Computed values

Calculations on a two-dimensional crystal of ordered MoSe₀.₅Te₁.₅ (-0.5% in-plane uniaxial strain perpendicular to the shortest lattice vector) with RPBE (remark: doubtful) yield an ionization potential of 4.72 eV.
With HSE06, we obtain for a sheet of AuBr an ionization potential of 6.73 eV.
Calculations on a sheet of SnO2 (on the lattice of PtO2) with r²SCAN yield an ionization potential of 8.97 eV.
With HSE06, we obtain for a two-dimensional crystal of ordered W₀.₅Mo₀.₅S₂ (uniaxially strained by +0.75% along a shortest lattice vector) an ionization potential of 6.26 eV.